Task: estimate the PBEsol result for a Mg_Si^{0} center in cubic MgIr2Si (space group Fm-3m, No. 225) (simulation box of 32 atoms).
Answer: D(E) averaged from about 0.4 eV below to about 0.4 eV above E_F 0.152 states/eV per atom

Task: estimate the r²SCAN result for TaSnS2 (space group P63/mmc) (remark: doubtful).
Answer: D(E) averaged from about 0.4 eV below to about 0.4 eV above E_F 0.247 states/eV per atom

Task: estimate the PBEsol result for a Sn_Al center in D03 Fe3Al (1 of 8 replaced).
Answer: D(E) averaged from about 0.4 eV below to about 0.4 eV above E_F 0.952 states/eV per atom, degree of spin polarisation around E_F -26.78 %, net magnetic moment of the simulation cell (spin only) 46.12 μB and maximum site-projected spin moment 2.382 μB

Q: What does r²SCAN give for a V_N^{0} center in orthorhombic ordered Ta0.5Nb0.5N (space group Amm2, No. 38) (biaxially strained by +3% in the (11-20) plane, cell of 32 atoms)?
A: The D(E) averaged from about 0.4 eV below to about 0.4 eV above E_F is 0.221 states/eV per atom.

Q: What does PBEsol give for a V_Sn^{0} center in NiAs-type SnCu (simulation box of 32 atoms)?
A: The D(E) averaged from about 0.4 eV below to about 0.4 eV above E_F is 0.346 states/eV per atom.

Task: estimate the PBEsol result for a W_Mo center in tetragonal MoNi (space group P4/mmm, No. 123) (+1.6% equibiaxial strain parallel to (001), W doping level 12.5%).
Answer: D(E) averaged from about 0.4 eV below to about 0.4 eV above E_F 1.003 states/eV per atom

Task: estimate the PBE result for CsCl-type FeRh.
Answer: D(E) averaged from about 0.4 eV below to about 0.4 eV above E_F 1.006 states/eV per atom, degree of spin polarisation around E_F -54.28 % and maximum site-projected spin moment 3.102 μB
In experiments on it, the ordered moment is 3.2 μB (CsCl type, for Fe, ferromagnetic phase, above transition, neutron diffraction).

Q: What does PBEsol give for NbC (space group Immm)?
A: The D(E) averaged from about 0.4 eV below to about 0.4 eV above E_F is 0.368 states/eV per atom.

Task: estimate the PBE+D3(BJ) result for 1T-TaSe2 (space group P-3m1) (under -3% of biaxial strain in the (0001) plane).
Answer: D(E) averaged from about 0.4 eV below to about 0.4 eV above E_F 0.455 states/eV per atom

Task: estimate the PBE result for a V_Sb^{0} center (site 1 of 2) in trigonal In3AsSb2 (space group P3m1, No. 156) (simulation box of 24 atoms) (remark: doubtful).
Answer: D(E) averaged from about 0.4 eV below to about 0.4 eV above E_F 0.171 states/eV per atom

Q: What does PBEsol give for an In_Ga^{0} center in trigonal In2GaNAs2 (space group P3m1, No. 156) (simulation box of 24 atoms)?
A: The D(E) averaged from about 0.4 eV below to about 0.4 eV above E_F is 0.098 states/eV per atom.

Task: estimate the PBEsol result for Si substituting for Al (site 1 of 3) in Ti2Al5 (space group R-3m) (5% Si).
Answer: D(E) averaged from about 0.4 eV below to about 0.4 eV above E_F 0.648 states/eV per atom